Calculated properties

Compound  Symmetry  System  Theory  Remark  Result  experimental value
Nb3 Te4  P63/m  Cl(Te) (6-fold site), 1 out of 16  MS0  doubtful: it includes the strain energy of another functional's geometry  substitution energy 0.10 eV  -
Ag2 Hf1 Rb2 S4  C222  -  RS-DDH  -  calculated widest gap in the density of states around E_F 3.493 eV; calculated highest occupied to lowest unoccupied eigenvalue gap 3.493 eV  -
(100)-oriented Al1 Rh3 surface  I4/mmm  thickness t = 3.8 Å  HSE06  -  WF 4.88 eV  -
Ga2 La1 Ru2  I4/mmm  Pt(Ru), 1 out of 10  HSE06  -  average DOS within approximately ±0.4 eV of the Fermi level 0.351 states/eV per atom  -
c-Zr3N4  -  Ca(Zr), 1 out of 12  HSE06  doubtful: it includes the strain energy of another functional's geometry  substitution energy 5.42 eV  -
(10-10)-oriented Be2 Ru1 surface  P63/mmc  thickness t = 11.2 Å  LDA  -  WF 4.91 eV  -
(100)-oriented Cs2 F5 Nb1 O1 Rb1 surface  I4mm  thickness t = 6.6 Å  r²SCAN  -  specific surface energy 0.27 J/m2  -
Ni3 Pd1 Pt2  P3m1  -  EAM (force field)  -  lowest zone-center optical phonon frequency (negative if imaginary) 46.04 cm-1  -
MoPtNi2  Pnma  Au substituting for Pt, 1 in 8  vdW-DF2  doubtful: it includes the strain energy of another functional's geometry  substitution energy 1.26 eV  -
Ag1 Ba2 Pd3 Zn4  C222  -  PBEsol  doubtful: the cell and its end members may not have kept one structure  mixing energy relative to BaAg2Zn2 and BaPd2Zn2 in the I4/mmm structure 9.667 meV per atom  -
L12 NbIr3  -  Sn(Ir), 1 out of 24  HSE06  -  average DOS within approximately ±0.4 eV of the Fermi level 0.270 states/eV per atom  -
Co2 Hf3 Si4  C2/m  -  PBEsol  -  formation enthalpy -0.83 eV atom⁻¹  -
(100)-oriented CrB-type ScGa surface  -  thickness t = 4.0 Å  r²SCAN  -  WF 3.39 eV  -
(100)-oriented Cu1 Ge2 Pt1 Sr1 surface  I-4m2  thickness t = 12.9 Å  HISS  -  WF 3.74 eV  -
As1 Cr2 Mo4 S4 Se7  Cm  middle pair  rVV10  doubtful: the cells may differ in a second way, such as a distortion that only some of them made, so their differences needn't come from the stated change  E_int of the pair (< 0 for attraction) -0.681 eV  -
Ag2Cu2In  R-3m  -  r2SCAN+D3(BJ)-ATM  -  calculated E_g 0.00 eV  -
Mg1 Se7 Zn6  R3m  V(Se)^{0} (site 6 of 7), 42-atom simulation cell, with respect to the elemental phases  TM  doubtful: it includes the strain energy of another functional's geometry  defect formation enthalpy ΔH_f 3.56 eV  -
TiIr4Zn2Ga  P4/mmm  neutral Ti vacancy, 32-atom cell, from the pure elements  r²SCAN  -  defect formation enthalpy ΔH_f 5.35 eV  -
Ca1 H4 O6 Se1  C2/c  -  TPSS  -  formation enthalpy -1.29 eV atom⁻¹  formation enthalpy -1709 kJ/mol (powder, 298 K, solution calorimetry)
Au1 Nb2 Ru2  P4/mbm  -  r²SCAN  -  average DOS within approximately ±0.4 eV of the Fermi level 0.609 states/eV per atom  -
Cd2Zn3S3Se2  Imm2  (100) surface, 4.0 Å film  WC  -  calculated E_g 2.59 eV  -
F3 Na1 Ni1  Cmcm  V(F)^{0} (site 1 of 2), 30 atoms/cell  HSE06  not the ground state; doubtful  calculated widest gap in the density of states around E_F 2.551 eV  -
AgMnSe2  R3m  Mg substituting for Mn, 1 in 7  HSE12s  not the ground state  total magnetization of the cell 23 μ_B; maximum local spin moment 4.293 μ_B  -
(11-20)-oriented Ge1 Te2 Y3 surface  P-3m1  thickness t = 8.5 Å  HSE06  -  WF 3.29 eV  -
Co1 Si1 Ta1  Pnma  V(Co)^{0}, 24-atom simulation cell, with respect to the elemental phases  HSE06  doubtful: it includes the strain energy of another functional's geometry  defect formation enthalpy ΔH_f 2.08 eV  -
(010)-oriented Cu1 La2 Mg4 Pt1 surface  Amm2  thickness t = 10.8 Å  mBEEF  -  WF 3.29 eV  -
Ba1 Na1 O12 Sr3 Ta3  R-3m  -  r²SCAN  -  m_e* 0.81 mₑ  -
Hf2ZrTiN2  Amm2  (010) surface, 3.7 Å film  PBEsol  -  specific surface energy 2.47 J/m2  -
K1 Li2 Lu1 Sb2  P-3m1  Na(Li), 1 out of 18  optB88-vdW  doubtful: it includes the strain energy of another functional's geometry  substitution energy 0.37 eV  -
(010)-oriented Cu1 Mn1 Se3 Sr1 surface  P21/m  thickness t = 3.9 Å  r²SCAN  -  electron affinity χ 5.00 eV  -
Na3N  Pm-3m  O substituting for N, 1 in 8  revTPSS  -  average DOS within approximately ±0.4 eV of the Fermi level 0.226 states/eV per atom  -
Np1 Rh3  R-3m  -  HISS  -  calculated E_g 0.00 eV  Np1 Rh3 (Pm-3m): band gap 0 eV (a metal, no gap)